Calculated properties

1. otherwise H-covered Si(110), band of the Si-H stretch of SiH bonded to three Si (2 modes per cell) at the reacting site before the step SiH2Cl2(g) → SiH2Cl* + Cl* (at two bonded surface atoms (bare Ge and bare Ge)), 1.3 nm² cell: rev-vdW-DF2 (remark: not checked against measurements) infrared intensity per cell for polarization perpendicular to the surface 25 km/mol